Simulation summary

Ni2TlSe2 in No. 139, (1 0 1) surface, slab thickness = 11.0 Å / PBEsol / surface formation energy: 0.47 J/m2
21R-SiC in R3m, Bi substituting for Si (site 2 of 7), 4.76% Bi / MGGAC (remark: doubtful) / net μ_spin per cell: 0.449 μB / maximum local spin moment: 0.042 μB
Mg4HfZrTi2O12 in R3 / N12 (remark: doubtful) / me*: 5.23 m_0
Ba2SrSn2Sb4 in C2/m, (010) surface, 10.7 Å film / PBEsol / surface formation energy: 0.49 J/m2
Pd3S2 in No. 155, (10-11) surface, slab thickness = 13.1 Å / r2SCAN+SOC / computed bandgap energy: 0.00 eV
C54 RuAl2, calcium replacing ruthenium, substituted fraction x = 1/8 / HSE06 (remark: doubtful) / net μ_spin per cell: 0.000 μB
Ba2AuSe in No. 63, (1 0 0) surface, slab thickness = 11.3 Å / r2SCAN+D3(BJ)+SOC / work function Φ: 2.39 eV
ordered W0.4Mo0.6Se2, sulfur replacing selenium (site 2 of 5) in a sheet, substituted fraction x = 1/20 / PBEsol (remark: doubtful) / electron affinity: 3.74 eV
ordered MoS1.25Se0.5Te0.25, chlorine replacing selenium (site 2 of 2) in a sheet, substituted fraction x = 1/8 / PBEsol (remark: doubtful) / electron affinity: 3.81 eV
CaLaGeSn in No. 5 / HSE03 / computed bandgap energy: 0.00 eV
Ca3AuSn3Ge2 in No. 157, sodium replacing calcium, substituted fraction x = 1/9 / r2SCAN / energy of substitution: 1.16 eV
PtAu in No. 194, neutral gold antisite on the platinum site, supercell of 48 atoms / HSE06 / density of states within about 0.4 eV of the Fermi energy: 0.414 states/eV per atom